When a calcium substitutional on tantalum (CaTa) (site 2 of 2) in 6R-tantalum disulphide (1/8 substitution) is calculated with LDA, the density of states within about 0.4 eV of the Fermi level is 0.440 states/eV per atom.
When Zr6C3O2 (C2/m) is calculated with r²SCAN+rVV10, the density of states within about 0.4 eV of the Fermi level is 0.290 states/eV per atom.
When a copper substitutional on ruthenium (CuRu) in hexagonal Ru3Sc3BP2 (P-62m) (with 11.1% copper) is calculated with HSE, the density of states within about 0.4 eV of the Fermi level is 0.219 states/eV per atom.
We ran LDA on a lead substitutional on tungsten (PbW) in beta-tungsten diphosphide (1/12 substitution) and found that its density of states within about 0.4 eV of the Fermi level is 0.280 states/eV per atom.
When Fe2Pd5 (P-1) is calculated with LDA, the density of states within about 0.4 eV of the Fermi level is 0.845 states/eV per atom, the spin polarisation near the Fermi level is -56.82 % and the largest spin moment on one atom is 3.134 μB.
We ran r²SCAN on an aluminum substitutional on tin (AlSn) in monoclinic Sn2In2AgAu7 (C2/m) (1/4 substitution) (remark: doubtful) and found that its density of states within about 0.4 eV of the Fermi level is 0.363 states/eV per atom.
When a nickel substitutional on iron (NiFe) in tetragonal PdFeNb2 (P4/mmm) (with 12.5% nickel) is calculated with GGA-PBEsol, the density of states within about 0.4 eV of the Fermi level is 0.921 states/eV per atom.
We ran v2-sregTM on a chlorine substitutional on oxygen (ClO) in cubic OsAcRb2O6 (Fm-3m) (with 4.17% chlorine) and found that its density of states within about 0.4 eV of the Fermi level is 0.516 states/eV per atom.
We ran LDA on a vanadium substitutional on hafnium in orthorhombic CrHfSi (Pnma) (1/8 substitution) and found that its density of states within about 0.4 eV of the Fermi level is 0.771 states/eV per atom.
We ran SOGGA11 on a selenium substitutional on tellurium (SeTe) in monoclinic indium antimony telluride (In3SbTe2) (C2/m) (1/10 substitution) and found that its density of states within about 0.4 eV of the Fermi level is 0.292 states/eV per atom.
We ran r²SCAN on a neutral V vacancy in V6CrGe (Pm-3) (32-atom cell) and found that its density of states within about 0.4 eV of the Fermi level is 0.977 states/eV per atom.
We ran N12 on cubic Ga3InPt2 (Pn-3m) (remark: doubtful) and found that its density of states within about 0.4 eV of the Fermi level is 0.363 states/eV per atom.